{"formula": "amorphous In-Zn oxide (In:Zn = 1:2)", "case": "mean spectrum of 8 random O atoms, defect-free, quenched sample 4, 1 eV broadening, energy scale calibrated to ZnO's measured peak", "xc": "r²SCAN with a full core hole", "remark": "not checked against measurements; a learned potential made the glass", "O K-edge peak absorption cross section (single peak) [Mb]": 0.96}
{"formula": "zinc-blende SiGe", "sg": "No. 216", "case": "P-on-Si substitution adjacent to a B-on-Ge substitution, an ordered alloy, charge 0, C3v symmetry, local vibrational mode: the highest of 5, 2-fold degenerate", "xc": "DFT (r2SCAN)", "¹¹B→¹⁰B isotope shift of the harmonic frequency for the defect's B atom [cm^-1]": 23.2}
{"formula": "α-quartz SiO2", "sg": "P3221", "case": "Ge on Si's site next to interstitial Cu, charge 0, spin 1/2, about C1 symmetry, nucleus: Cu with 2 O at 1.93 to 1.98 Å and 1 Ge at 2.33 Å, part of the defect and with the most spin", "xc": "hybrid DFT (HSE06)", "remark": "not checked against measurements; this charge is never the stable one", "e²Qq/h for ⁶³Cu [MHz]": 34.8, "nuclear quadrupole coupling asymmetry η": 0.53}
{"formula": "tetragonal BaTiO₃", "sg": "No. 99", "case": "Pd-on-Ba substitution", "xc": "r²SCAN with HSE06 band edges", "remark": "the perfect host is probably unstable at 0 K", "q_max (stable charge states) [e]": 2, "lowest stable charge state [e]": -2}
{"formula": "F_S in free-standing monolayer 2H-WS₂ under 4% biaxial tensile strain", "xc": "r²SCAN+rVV10", "remark": "not checked against measurements", "zero-charge formation energy from gaseous F₂ and α-S [eV]": -0.16}
{"formula": "the reaction HCHO* → CH2* + O* on Al/Ru-terminated RuAl(110)", "xc": "optB88-vdW//rev-vdW-DF2", "remark": "not checked against measurements", "Δ_rE for separately adsorbed species [eV]": -0.81}
{"formula": "the gas-phase insertion IrCl(CO)3 + SiF2 → Ir(SiClF2)(CO)3", "xc": "ωB97X-D3(BJ)", "reaction entropy ΔS_r (298 K, 1 bar) [J/(mol K)]": -158.6, "zero-point vibrational energy contribution to the heat of reaction [kJ mol⁻¹]": 6.7}
{"formula": "initially bare amorphous HfO2, then modified (O replaced by 2 Cl: 0.8 per nm²)", "case": "recoil ejection of Cl from the surface, kick along the outward normal to the Cl atom, which has 2 Cl-Hf bonds to the surface and lies 0.44 Å below the highest atom, 1.19 nm² cell at 0 K, one trajectory after a recoil of 7.342 eV", "xc": "r²SCAN molecular dynamics", "remark": "the fragment may still share charge with the slab where its flight was stopped; a learned potential made the glass", "restoring force on the chlorine atom at t = 74.79 fs [eV/Å]": 0.63, "restoring force on the chlorine atom at t = 89.89 fs [eV/Å]": 0.41}